First-principles data

Within PET-OMat-S (machine-learned potential), HfSc2Ru4In (space group C2/m) is found to have an excess enthalpy over a mechanical mixture of R-3m Hf3Ru4In and R-3m Sc3Ru4In of -20.10 meV atom⁻¹.